Computed values

monoclinic SrCa₃Zn₈ [Cm] | DFT-r2SCAN | mean density of states in a window of roughly ±0.4 eV centred on EF 0.502 states/eV per atom
trigonal TaSnS₃Se [P3m1], lead replacing tin (Pb_Sn), 1 out of 4 | rVV10 | mean density of states in a window of roughly ±0.4 eV centred on EF 0.347 states/eV per atom
TiIr2In [I4/mmm], Hf substituting for Ti, 20% Hf | DFT-HSE06 | mean density of states in a window of roughly ±0.4 eV centred on EF 0.215 states/eV per atom
monoclinic Ta₅Ti₃Si₈ [Cm] | DFT-HSE06 | mean density of states in a window of roughly ±0.4 eV centred on EF 0.396 states/eV per atom | alloy formation enthalpy from the Pnma parent compounds TiSi and TaSi -19.49 meV/atom
cubic W₃Ru [Pm3̄n], niobium replacing tungsten (Nb_W), 1 out of 24 | DFT-HSE06 | mean density of states in a window of roughly ±0.4 eV centred on EF 0.760 states/eV per atom
Ge5Te6 [C2/m], Sb substituting for Ge (site 2 of 3), 1 in 15 | OFR2 | mean density of states in a window of roughly ±0.4 eV centred on EF 0.446 states/eV per atom
rhombohedral Ti₂InS [R3m], oxygen replacing sulfur (O_S), 1 out of 7 | BLYP | mean density of states in a window of roughly ±0.4 eV centred on EF 0.724 states/eV per atom
monoclinic Sc₆SbS₄ [P2₁/m], lead replacing antimony (Pb_Sb), 1 out of 4 | DFT-PBEsol | mean density of states in a window of roughly ±0.4 eV centred on EF 0.600 states/eV per atom